Calculated properties

With revTPSS, we obtain for AlInGa3N5 (R3m, rhombohedral) a volume of 10 Å³ per atom.